Computed values

compound  system  theory  remark  shift on doping of the fourth-lowest level into which the valence band edge splits (majority spin) [eV]  spectral weight of the fourth-lowest level into which the valence band edge splits (majority spin) [%]
3C-SiC:O (F-43m, [O] = 3.0×10²¹ cm⁻³, 6.25% of Si sites)  neutral dopant superlattice, r2SCAN cell parameters of the undoped host, mm2 (C<sub>2v</sub>) symmetry at the dopant, SOC excluded  LAK on r2SCAN geometries  not checked against measurements  0.485  11